1. Fe3 Mn1 Zr2(10-11) surface (space group P6_3/mmc): r²SCAN surface energy γ 2.3 J/m^2
2. Cd4 Hg1 Se5(11-20) surface (space group P3m1): r2SCAN+rVV10 surface energy γ 0.4 J/m^2
3. Al1 Nb1 O4(0 0 1) surface (space group Pbcn): r²SCAN surface energy γ 1.1 J/m^2
4. In3 Sr1(10-11) surface (space group P6_3/mmc): r²SCAN surface energy γ 0.6 J/m^2
5. SeF6 (space group R-3), (01-15) surface: r2SCAN+rVV10 surface energy γ 0.1 J/m^2
6. CsCl-type LiAg(1 1 0) surface (space group Pm-3m): r²SCAN surface energy γ 0.7 J/m^2
7. Bi1 Ge4 P15 Si4 Zn8(1 -1 1) surface (space group P1): r²SCAN surface energy γ 0.9 J/m^2
8. Sm1 Te6 Tl9(1 0 3) surface (space group I4/m): r2SCAN+rVV10 (remark: perhaps lowered by a distortion) surface energy γ 0.4 J/m^2